Relaxed structures from a DFT study of an N dangling bond (backed by three Ga) near the interface of SiO2 on the polar faces of GaN

They can include metastable forms and reference structures, such as a clean host or a free molecule. Learned potentials proposed many of the starting structures, and made any amorphous part.

A reaction's end (Ga79H8N75O73Si33), relaxed in r2SCAN:
268
Lattice="11.4786 0 0 -0.4415 11.4701 0 0.483 -0.349 25.1699" pbc="T T T"
N 2.292 8.858 0.434
N 8.449 7.211 0.509
N 4.584 11.122 0.603
N 9.37 4.191 0.7
N 6.239 4.89 0.74
N 3.208 5.745 0.723
N 0.105 6.491 0.717
N 5.401 8.018 0.686
N 1.877 0.47 0.846
N 0.999 3.477 0.849
N 10.699 9.572 0.826
N 7.711 10.362 0.841
N 10.303 1.196 0.906
N 7.186 1.933 0.896
N 4.098 2.732 0.966
Ga 4.062 9.355 1.217
Ga 3.708 0.892 1.349
Ga 8.002 5.44 1.266
Ga 1.867 7.073 1.268
Ga 10.241 7.744 1.256
Ga 7.188 8.556 1.325
Ga 1.018 10.099 1.318
Ga 6.748 0.121 1.385
Ga 8.966 2.439 1.437
Ga 2.751 4.005 1.439
Ga 11.111 4.748 1.362
Ga 4.988 6.209 1.372
Ga 0.553 1.712 1.5
Ga 5.869 3.196 1.522
Ga 9.443 10.897 1.494
N 10.239 7.782 3.245
N 4.08 9.323 3.219
N 6.741 0.126 3.345
N 3.668 0.896 3.33
N 11.136 4.729 3.32
N 8.048 5.501 3.256
N 4.976 6.261 3.313
N 1.886 7.053 3.25
N 7.179 8.542 3.278
N 1.011 10.076 3.28
N 0.572 1.684 3.42
N 8.941 2.443 3.389
N 5.857 3.197 3.437
N 2.755 3.983 3.371
N 9.407 10.851 3.417
Ga 3.205 5.777 3.948
Ga 0.108 6.529 3.905
Ga 8.495 7.266 3.937
Ga 5.403 8.055 3.922
Ga 2.337 8.822 3.931
Ga 10.732 9.546 3.947
Ga 1.902 0.383 3.965
Ga 10.277 1.175 4.026
Ga 7.179 1.906 4.01
Ga 4.073 2.685 4.002
Ga 0.988 3.48 3.998
Ga 9.364 4.246 3.964
Ga 6.305 5.002 3.981
Ga 7.625 10.32 3.971
Ga 4.533 11.085 3.959
N 1.886 0.382 5.92
N 7.165 1.916 5.946
N 0.988 3.463 5.93
N 9.362 4.246 5.915
N 6.295 5.003 5.928
N 3.22 5.764 5.895
N 0.118 6.523 5.878
N 8.496 7.278 5.901
N 5.417 8.051 5.895
N 2.342 8.83 5.893
N 10.739 9.558 5.901
N 7.626 10.323 5.927
N 4.537 11.091 5.924
N 10.277 1.164 5.972
N 4.068 2.694 5.953
Ga 8.93 2.453 6.539
Ga 11.139 4.732 6.532
Ga 1.898 7.039 6.505
Ga 10.261 7.791 6.537
Ga 9.406 10.819 6.547
Ga 6.747 0.129 6.57
Ga 3.643 0.893 6.557
Ga 0.586 1.673 6.567
Ga 5.849 3.217 6.557
Ga 2.742 3.995 6.557
Ga 8.045 5.51 6.593
Ga 4.975 6.273 6.572
Ga 7.179 8.547 6.571
Ga 4.104 9.311 6.573
Ga 1.007 10.081 6.576
N 1.924 7.042 8.433
N 6.758 0.134 8.528
N 3.637 0.897 8.51
N 0.601 1.664 8.525
N 8.915 2.45 8.467
N 5.838 3.224 8.505
N 2.713 4.007 8.499
N 11.135 4.711 8.476
N 4.983 6.269 8.537
N 10.256 7.794 8.492
N 7.191 8.553 8.537
N 4.121 9.311 8.549
N 9.428 10.806 8.498
N 8.027 5.505 8.558
N 1.01 10.088 8.554
Ga 10.262 1.169 9.018
Ga 0.154 6.517 9.001
Ga 7.158 1.944 9.134
Ga 4.044 2.724 9.067
Ga 9.367 4.216 9.132
Ga 2.329 8.791 9.145
Ga 4.539 11.127 9.13
Ga 1.902 0.392 9.23
Ga 0.971 3.456 9.187
Ga 6.258 4.98 9.241
Ga 3.208 5.769 9.18
Ga 8.506 7.28 9.201
Ga 5.454 8.023 9.209
Ga 10.741 9.539 9.209
Ga 7.668 10.336 9.171
N 10.228 1.18 10.896
N 0.222 6.518 10.866
N 3.982 2.756 10.951
N 7.121 1.952 11.084
N 9.352 4.202 11.071
N 3.222 5.762 11.104
N 2.369 8.795 11.094
N 7.736 10.362 11.119
N 4.531 11.147 11.115
N 0.897 3.426 11.212
N 8.505 7.266 11.18
N 5.481 8.047 11.231
N 1.924 0.403 11.288
N 6.212 4.951 11.254
N 10.787 9.483 11.252
Ga 4.123 9.336 11.487
Ga 11.102 4.839 11.604
Ga 6.796 0.156 11.705
Ga 3.743 1.044 11.743
Ga 0.429 1.569 11.707
Ga 8.917 2.412 11.669
Ga 5.716 3.115 11.729
Ga 10.346 7.591 11.671
Ga 9.534 10.903 11.681
Ga 2.714 3.996 11.797
Ga 8.013 5.445 11.771
Ga 1.889 6.995 11.789
Ga 7.268 8.614 11.892
Ga 1.092 10.031 11.921
Ga 4.911 6.263 11.96
O 10.631 6.039 13.055
O 10.961 0.324 13.187
O 4.884 2.042 13.21
H 2.727 3.935 13.322
H 1.676 6.932 13.298
O 6.65 -0.161 13.448
O 8.938 1.989 13.434
O 8.181 5.303 13.562
O 7.405 8.936 13.686
O 1.475 9.774 13.667
O 4.809 6.365 13.786
Si 9.605 5.578 14.242
Si 9.826 0.927 14.255
Si 7.077 10.356 14.408
Si 4.968 2.426 14.813
O 8.504 11.119 14.752
O 6.069 3.639 14.868
O 3.183 8.085 14.896
Si 2.396 9.498 14.945
O 10.141 4.249 14.963
O 3.552 10.652 14.964
Si 3.943 6.674 15.116
O 3.52 2.918 15.337
O 2.823 5.493 15.323
O 9.63 6.833 15.268
O 10.59 1.679 15.466
O 5.443 1.204 15.747
O 0.988 3.505 15.672
O 6.107 10.24 15.716
Si 10.901 3.205 15.93
Si 2.499 4.027 15.929
O 7.381 5.844 16.03
Si 4.745 11.084 15.981
Si 6.788 4.316 16.158
O 1.547 9.557 16.307
Si 8.528 6.953 16.432
O 4.798 6.788 16.53
O 8.195 8.531 16.648
O 7.915 3.296 16.697
O 10.51 9.877 16.856
O 5.633 4.443 17.295
O 10.364 3.35 17.469
O 2.622 4.113 17.516
Si 0.503 9.591 17.511
Si 9.029 9.657 17.485
O 4.238 10.806 17.491
O 8.119 10.982 17.676
Si 5.281 5.937 17.848
O 9.13 6.484 17.86
Si 8.833 3.206 18.04
O 0.524 8.166 18.305
O 0.925 10.793 18.532
O 6.613 6.435 18.677
O 8.578 1.827 18.827
Si 2.756 4.869 18.918
O 4.072 5.823 18.909
Si 4.884 -0.178 19.023
Si 8.017 0.322 18.989
O 9.376 9.198 19.007
O 6.427 0.277 19.143
O 8.378 4.372 19.079
Si 8.148 5.981 19.053
O 1.467 5.804 19.208
O 3.996 1.158 19.281
Si 0.996 7.303 19.597
O 2.923 3.662 19.96
O 4.036 10.047 20.007
Si 1.203 -0.134 20.059
O 2.271 8.055 20.243
O 1.646 1.41 20.273
Si 3.13 2.101 20.287
O 8.156 11.085 20.336
Si 9.437 10.106 20.357
O 8.606 6.628 20.451
O 10.703 11.101 20.479
O 11.238 7.136 20.653
Si 2.878 9.383 20.944
H 6.714 4.043 21.043
O 1.695 10.48 21.059
H 6.026 4.276 21.21
Si 9.775 7.367 21.298
O 9.485 8.954 21.476
O 3.954 2.188 21.672
O 5.343 0.031 22.33
O 3.246 8.934 22.47
Si 4.829 1.47 22.805
O 9.661 6.753 22.82
O 5.728 8.955 23.404
O 4.899 4.45 23.528
O 11.057 4.589 23.539
O 1.117 7.649 23.502
O 6.046 2.228 23.574
O 9.772 2.227 23.615
O 8.36 4.415 23.63
O 2.316 5.044 23.563
O 6.969 6.559 23.65
O 1.114 1.191 23.726
O 7.783 -0.249 23.797
O 4.274 6.902 23.796
O 8.316 8.634 23.826
Si 2.283 8.704 23.776
Ga 5.595 10.696 23.778
O 9.907 10.651 23.822
O 3.695 1.029 23.949
Ga 0.751 5.902 23.925
Si 8.524 7.048 23.937
O 1.63 10.2 23.87
Si 9.786 3.767 24.045
Ga 6.598 4 23.952
Ga 10.849 0.893 24.101
Si 3.764 5.38 24.098
Si 5.731 7.555 24.084
Si 8.44 10.168 24.24
Si 2.304 0.279 24.255
H 7.64 1.552 25.04
H 1.492 3.076 24.995
H 11.127 9.343 24.979
H 4.66 2.411 25.12

A reaction's end (Ga79H8N75O73Si33), relaxed in r2SCAN:
268
Lattice="11.4786 0 0 -0.4415 11.4701 0 0.483 -0.349 25.1699" pbc="T T T"
N 2.296 8.852 0.416
N 8.495 7.223 0.624
N 4.561 11.102 0.579
N 6.305 4.928 0.708
N 5.421 8.003 0.679
N 1.834 0.462 0.834
N 9.447 4.188 0.834
N 3.215 5.747 0.785
N 0.131 6.495 0.754
N 10.694 9.571 0.832
N 7.679 10.357 0.807
N 10.264 1.197 0.906
N 7.198 1.935 0.891
N 4.106 2.72 0.924
N 1.018 3.471 0.879
Ga 4.068 9.332 1.213
Ga 3.684 0.89 1.312
Ga 8.052 5.456 1.336
Ga 1.885 7.077 1.296
Ga 10.261 7.745 1.307
Ga 7.216 8.546 1.319
Ga 1.012 10.088 1.323
Ga 6.734 0.12 1.359
Ga 5.877 3.227 1.448
Ga 11.178 4.763 1.45
Ga 5.016 6.201 1.391
Ga 0.52 1.711 1.5
Ga 8.965 2.442 1.498
Ga 2.772 3.988 1.465
Ga 9.413 10.888 1.468
N 4.088 9.316 3.213
N 6.74 0.129 3.325
N 3.667 0.895 3.302
N 8.063 5.497 3.314
N 4.993 6.257 3.327
N 1.899 7.056 3.277
N 10.259 7.782 3.287
N 7.186 8.544 3.287
N 1.018 10.074 3.282
N 0.567 1.682 3.422
N 8.945 2.443 3.431
N 5.864 3.204 3.39
N 2.767 3.975 3.391
N 11.163 4.736 3.386
N 9.404 10.848 3.403
Ga 0.127 6.539 3.95
Ga 5.416 8.054 3.928
Ga 2.347 8.825 3.942
Ga 4.534 11.085 3.942
Ga 1.905 0.384 3.958
Ga 10.278 1.163 4.037
Ga 7.17 1.91 4.002
Ga 4.094 2.679 3.989
Ga 1.005 3.468 4.025
Ga 9.381 4.246 4.001
Ga 6.314 4.992 3.994
Ga 3.219 5.774 3.959
Ga 8.503 7.274 3.958
Ga 10.734 9.553 3.956
Ga 7.623 10.322 3.968
N 1.893 0.383 5.916
N 7.166 1.918 5.943
N 4.082 2.691 5.946
N 9.374 4.245 5.946
N 6.302 4.998 5.941
N 3.229 5.763 5.906
N 0.129 6.526 5.913
N 8.504 7.281 5.921
N 5.423 8.05 5.902
N 2.349 8.832 5.903
N 10.745 9.563 5.91
N 7.63 10.328 5.927
N 4.541 11.091 5.912
N 10.284 1.161 5.982
N 1 3.458 5.952
Ga 8.934 2.449 6.545
Ga 1.912 7.04 6.521
Ga 6.749 0.131 6.566
Ga 3.651 0.893 6.553
Ga 0.593 1.668 6.578
Ga 5.855 3.215 6.567
Ga 2.756 3.991 6.564
Ga 11.152 4.73 6.554
Ga 8.052 5.51 6.605
Ga 4.984 6.272 6.581
Ga 10.269 7.796 6.553
Ga 7.184 8.551 6.577
Ga 4.113 9.314 6.574
Ga 1.014 10.084 6.58
Ga 9.409 10.819 6.554
N 1.934 7.041 8.447
N 6.763 0.136 8.526
N 3.643 0.898 8.508
N 0.607 1.664 8.534
N 8.92 2.449 8.475
N 5.844 3.225 8.513
N 2.722 4.006 8.506
N 11.144 4.711 8.496
N 4.991 6.27 8.546
N 10.264 7.795 8.505
N 7.197 8.554 8.543
N 4.129 9.314 8.55
N 9.434 10.808 8.503
N 8.032 5.505 8.57
N 1.017 10.089 8.559
Ga 10.268 1.17 9.025
Ga 0.163 6.519 9.014
Ga 7.164 1.944 9.139
Ga 4.051 2.723 9.072
Ga 9.373 4.216 9.142
Ga 2.338 8.793 9.147
Ga 4.545 11.129 9.129
Ga 1.909 0.393 9.234
Ga 0.98 3.455 9.198
Ga 3.218 5.768 9.19
Ga 8.512 7.28 9.206
Ga 5.46 8.025 9.212
Ga 10.747 9.541 9.214
Ga 7.673 10.338 9.17
Ga 6.264 4.981 9.251
N 10.234 1.182 10.902
N 0.228 6.521 10.88
N 3.988 2.755 10.956
N 7.127 1.954 11.088
N 9.358 4.203 11.083
N 3.23 5.761 11.114
N 2.378 8.794 11.095
N 7.742 10.364 11.117
N 4.537 11.149 11.114
N 0.903 3.427 11.224
N 8.512 7.264 11.183
N 5.487 8.049 11.235
N 1.931 0.404 11.29
N 6.216 4.954 11.267
N 10.79 9.485 11.253
Ga 4.131 9.339 11.489
Ga 11.107 4.842 11.617
Ga 6.802 0.157 11.699
Ga 3.749 1.043 11.746
Ga 0.435 1.57 11.717
Ga 8.923 2.413 11.676
Ga 5.721 3.116 11.733
Ga 10.351 7.594 11.68
Ga 9.539 10.905 11.683
Ga 2.721 3.995 11.805
Ga 8.018 5.447 11.782
Ga 1.898 6.997 11.797
Ga 7.276 8.613 11.883
Ga 1.096 10.03 11.911
Ga 4.915 6.268 11.972
O 10.63 6.046 13.069
O 10.973 0.333 13.193
O 4.887 2.043 13.213
H 2.74 3.93 13.329
H 1.693 6.93 13.307
O 6.667 -0.163 13.442
O 8.944 1.99 13.441
O 8.179 5.312 13.575
O 7.437 8.933 13.674
O 1.461 9.746 13.652
O 4.804 6.405 13.798
Si 9.834 0.929 14.26
Si 9.603 5.582 14.256
Si 7.097 10.349 14.392
Si 4.963 2.421 14.816
O 8.517 11.115 14.751
O 6.051 3.643 14.885
Si 2.386 9.503 14.931
O 3.568 10.634 14.894
O 10.14 4.246 14.967
O 3.144 8.076 14.955
Si 3.935 6.677 15.135
O 3.513 2.897 15.35
O 2.832 5.477 15.315
O 9.627 6.823 15.297
O 10.585 1.678 15.48
O 5.444 1.186 15.733
O 0.983 3.501 15.68
O 6.116 10.219 15.689
Si 10.895 3.206 15.939
Si 2.496 4.019 15.928
Si 4.751 11.06 15.928
O 7.364 5.849 16.047
Si 6.774 4.321 16.172
O 1.53 9.651 16.28
Si 8.517 6.947 16.454
O 4.789 6.78 16.553
O 7.91 3.308 16.7
O 8.169 8.523 16.657
O 10.475 9.875 16.819
O 5.627 4.441 17.319
O 4.233 10.751 17.428
O 10.354 3.355 17.479
O 2.618 4.123 17.514
Si 0.47 9.583 17.466
Si 9.002 9.664 17.47
O 8.077 10.982 17.655
Si 5.275 5.934 17.873
O 9.112 6.49 17.889
Si 8.82 3.216 18.047
O 0.524 8.122 18.186
O 0.858 10.739 18.547
O 6.603 6.429 18.714
O 8.548 1.829 18.813
Si 4.837 -0.191 18.945
Si 2.74 4.875 18.919
O 4.061 5.819 18.931
Si 7.968 0.331 18.956
O 9.369 9.231 18.996
O 6.372 0.299 19.11
O 3.914 1.14 19.127
O 8.366 4.371 19.1
Si 8.143 5.981 19.091
O 1.452 5.809 19.21
Si 0.983 7.327 19.527
O 2.897 3.645 19.943
O 3.995 10.056 19.952
Si 1.153 -0.156 20.056
O 1.576 1.402 20.187
Si 3.065 2.063 20.164
O 2.246 8.105 20.158
O 8.101 11.106 20.312
Si 9.385 10.128 20.354
O 8.617 6.618 20.493
O 10.661 11.105 20.511
O 11.22 7.246 20.573
Si 2.858 9.393 20.924
O 1.687 10.51 21.064
Si 9.789 7.416 21.299
O 3.912 2.031 21.539
O 9.39 8.983 21.474
O 5.037 -0.284 22.332
O 3.192 8.849 22.437
H 7.212 3.754 22.54
Si 4.591 1.198 22.7
O 9.843 6.831 22.813
H 6.75 1.663 22.952
O 5.732 8.858 23.347
O 5.932 1.812 23.446
O 1.087 7.636 23.521
O 11.303 4.422 23.626
O 2.363 5.032 23.578
O 6.989 6.456 23.645
O 0.95 1.152 23.731
O 9.595 2.376 23.728
O 7.274 11.071 23.685
O 4.864 4.177 23.805
Ga 6.707 4.438 23.813
O 4.381 6.746 23.768
Si 2.249 8.694 23.763
O 1.588 10.184 23.842
Ga 5.52 10.58 23.776
O 9.814 10.665 23.794
O 3.514 1.067 23.907
O 8.335 8.451 23.908
O 8.785 5.01 23.997
Ga 0.813 5.893 23.962
Si 8.667 6.787 23.98
Ga 10.668 0.934 24.108
Si 5.774 7.494 24.087
Si 9.936 3.879 24.214
Si 3.797 5.281 24.171
Si 8.391 10.031 24.187
Si 2.158 0.263 24.254
H 7.723 1.589 25.04
H 1.483 3.117 25.024
H 11.125 9.303 24.982
H 4.615 2.489 25.082

A reaction's end (Ga79H8N75O73Si33), relaxed in r2SCAN:
268
Lattice="11.4786 0 0 -0.4415 11.4701 0 0.483 -0.349 25.1699" pbc="T T T"
N 2.307 8.853 0.427
N 8.469 7.238 0.523
N 4.576 11.12 0.608
N 9.39 4.205 0.701
N 0.123 6.496 0.73
N 5.403 8.024 0.697
N 1.894 0.488 0.846
N 6.266 4.94 0.8
N 3.224 5.74 0.757
N 10.707 9.593 0.819
N 7.693 10.398 0.813
N 10.305 1.213 0.904
N 7.18 1.979 0.924
N 1.015 3.485 0.867
N 4.117 2.748 0.981
Ga 4.069 9.363 1.243
Ga 8.044 5.46 1.309
Ga 1.88 7.076 1.285
Ga 10.264 7.762 1.265
Ga 7.192 8.594 1.332
Ga 1.03 10.111 1.318
Ga 6.765 0.227 1.359
Ga 3.725 0.91 1.374
Ga 8.907 2.436 1.421
Ga 11.122 4.75 1.381
Ga 4.993 6.23 1.425
Ga 0.548 1.722 1.51
Ga 5.92 3.183 1.529
Ga 2.764 4.001 1.482
Ga 9.431 10.917 1.483
N 10.253 7.796 3.249
N 4.085 9.332 3.231
N 3.678 0.909 3.342
N 11.148 4.743 3.334
N 8.066 5.517 3.281
N 4.982 6.282 3.348
N 1.897 7.064 3.262
N 7.189 8.556 3.28
N 1.022 10.088 3.277
N 6.743 0.125 3.353
N 0.583 1.691 3.427
N 8.97 2.461 3.408
N 2.76 3.994 3.401
N 9.411 10.862 3.409
N 5.849 3.231 3.466
Ga 0.118 6.54 3.917
Ga 8.508 7.285 3.947
Ga 5.415 8.075 3.941
Ga 2.344 8.834 3.942
Ga 10.737 9.564 3.947
Ga 1.912 0.394 3.973
Ga 10.283 1.188 4.029
Ga 7.189 1.923 3.974
Ga 4.087 2.7 4.023
Ga 0.992 3.487 4.015
Ga 9.379 4.25 3.981
Ga 6.315 5.015 4.002
Ga 3.211 5.788 3.973
Ga 7.627 10.34 3.974
Ga 4.549 11.098 3.969
N 1.894 0.391 5.926
N 7.173 1.928 5.937
N 0.994 3.472 5.944
N 9.372 4.26 5.932
N 6.306 5.02 5.948
N 3.227 5.775 5.914
N 0.127 6.534 5.888
N 8.505 7.292 5.909
N 5.425 8.065 5.909
N 2.349 8.84 5.902
N 10.748 9.57 5.902
N 7.637 10.334 5.933
N 4.541 11.101 5.935
N 10.288 1.171 5.979
N 4.073 2.703 5.973
Ga 8.934 2.46 6.536
Ga 11.146 4.743 6.545
Ga 1.905 7.051 6.517
Ga 10.271 7.804 6.543
Ga 6.756 0.146 6.565
Ga 3.65 0.902 6.567
Ga 0.592 1.68 6.576
Ga 5.862 3.224 6.557
Ga 2.748 4.004 6.57
Ga 8.056 5.523 6.603
Ga 4.984 6.285 6.585
Ga 7.189 8.562 6.579
Ga 4.111 9.324 6.583
Ga 1.014 10.092 6.582
Ga 9.414 10.83 6.551
N 1.93 7.052 8.444
N 6.765 0.143 8.528
N 3.643 0.905 8.519
N 0.608 1.673 8.534
N 8.922 2.457 8.47
N 5.846 3.233 8.51
N 2.719 4.017 8.511
N 11.142 4.721 8.489
N 4.989 6.279 8.548
N 10.264 7.803 8.497
N 7.198 8.562 8.545
N 9.436 10.815 8.503
N 8.035 5.514 8.568
N 4.127 9.319 8.557
N 1.017 10.096 8.561
Ga 10.268 1.178 9.021
Ga 0.16 6.527 9.009
Ga 7.165 1.952 9.135
Ga 4.052 2.733 9.069
Ga 9.373 4.222 9.137
Ga 4.548 11.136 9.131
Ga 1.908 0.4 9.237
Ga 0.978 3.464 9.195
Ga 6.265 4.988 9.244
Ga 3.215 5.778 9.188
Ga 8.513 7.288 9.205
Ga 5.461 8.032 9.215
Ga 2.335 8.801 9.153
Ga 10.747 9.548 9.213
Ga 7.674 10.347 9.172
N 10.234 1.187 10.901
N 0.227 6.526 10.874
N 3.987 2.762 10.955
N 7.126 1.958 11.087
N 9.357 4.206 11.078
N 3.227 5.769 11.113
N 2.375 8.802 11.103
N 7.741 10.369 11.121
N 4.536 11.154 11.115
N 0.903 3.434 11.221
N 8.512 7.27 11.183
N 5.486 8.053 11.237
N 1.929 0.408 11.297
N 6.216 4.958 11.259
N 10.791 9.489 11.253
Ga 4.13 9.345 11.489
Ga 11.107 4.846 11.608
Ga 6.8 0.161 11.705
Ga 3.749 1.049 11.746
Ga 0.435 1.577 11.709
Ga 8.922 2.416 11.675
Ga 5.721 3.12 11.726
Ga 10.35 7.599 11.675
Ga 9.538 10.909 11.682
Ga 2.721 4.002 11.801
Ga 8.017 5.451 11.772
Ga 1.895 7.002 11.796
Ga 7.274 8.618 11.887
Ga 1.093 10.036 11.924
Ga 4.916 6.269 11.964
O 10.631 6.046 13.06
O 10.958 0.319 13.193
O 4.879 2.027 13.208
H 2.74 3.938 13.326
H 1.68 6.93 13.305
O 6.65 -0.171 13.446
O 8.931 1.979 13.438
O 8.177 5.308 13.566
O 7.42 8.929 13.683
O 1.45 9.756 13.672
O 4.808 6.374 13.793
Si 9.604 5.574 14.241
Si 9.821 0.919 14.258
Si 7.08 10.346 14.401
Si 4.958 2.409 14.808
O 8.499 11.112 14.761
O 6.05 3.63 14.861
O 10.139 4.234 14.944
O 3.164 8.074 14.915
Si 2.381 9.489 14.943
O 3.542 10.639 14.944
Si 3.935 6.668 15.12
O 3.51 2.895 15.339
O 2.824 5.478 15.32
O 9.631 6.81 15.287
O 10.581 1.669 15.473
O 5.436 1.186 15.744
O 0.981 3.494 15.66
O 6.101 10.217 15.702
Si 10.894 3.199 15.921
Si 2.492 4.013 15.918
O 7.359 5.84 16.03
Si 4.74 11.062 15.959
Si 6.771 4.31 16.147
O 1.537 9.565 16.308
Si 8.516 6.932 16.437
O 4.785 6.779 16.54
O 8.18 8.508 16.648
O 7.907 3.296 16.674
O 10.491 9.865 16.846
O 5.62 4.429 17.292
O 10.354 3.359 17.459
O 2.605 4.099 17.507
Si 0.482 9.573 17.501
Si 9.011 9.638 17.475
O 4.237 10.765 17.468
O 8.081 10.949 17.662
Si 5.266 5.92 17.851
O 9.108 6.463 17.869
Si 8.82 3.197 18.017
O 0.502 8.14 18.28
O 0.899 10.761 18.542
O 6.593 6.412 18.694
O 8.569 1.8 18.768
Si 2.732 4.856 18.907
O 4.053 5.802 18.91
Si 4.865 -0.202 18.992
Si 7.994 0.307 18.965
O 9.366 9.19 19
O 6.401 0.276 19.14
O 8.346 4.344 19.073
Si 8.129 5.954 19.06
O 3.958 1.131 19.216
O 1.443 5.786 19.203
Si 0.973 7.289 19.58
O 2.891 3.639 19.944
O 4.018 10.038 19.996
Si 1.184 -0.167 20.067
Si 3.104 2.074 20.226
O 2.254 8.042 20.214
O 1.628 1.38 20.266
O 8.139 11.083 20.317
Si 9.413 10.096 20.352
O 8.594 6.593 20.462
O 10.687 11.078 20.496
O 11.219 7.142 20.643
Si 2.867 9.355 20.933
H 7.842 2.667 21.138
O 1.687 10.457 21.065
Si 9.757 7.358 21.295
O 9.44 8.941 21.467
O 3.981 2.146 21.591
H 8.329 2.342 21.595
O 5.283 -0.069 22.366
O 3.241 8.878 22.452
Si 4.771 1.385 22.733
O 9.663 6.77 22.828
H 6.921 1.572 23.376
O 6.148 2.175 23.358
O 5.699 8.889 23.383
O 11.078 4.613 23.536
O 1.123 7.647 23.512
O 9.826 2.253 23.567
O 8.403 4.419 23.607
O 2.342 4.997 23.59
O 7.715 -0.277 23.703
O 1.115 1.182 23.72
O 4.904 4.259 23.66
O 6.994 6.506 23.694
O 4.346 6.776 23.765
O 8.272 8.639 23.823
Si 2.291 8.703 23.777
Ga 5.543 10.603 23.835
O 9.865 10.677 23.787
O 3.688 1.112 23.936
Ga 0.788 5.896 23.948
O 1.698 10.223 23.856
Si 8.551 7.068 23.961
Ga 10.847 0.901 24.116
Si 9.824 3.774 24.057
Ga 6.671 4.213 24.058
Si 3.789 5.297 24.146
Si 5.74 7.513 24.11
Si 8.403 10.192 24.214
Si 2.315 0.302 24.266
H 1.515 3.093 25.013
H 11.13 9.352 24.972
H 4.623 2.452 25.138
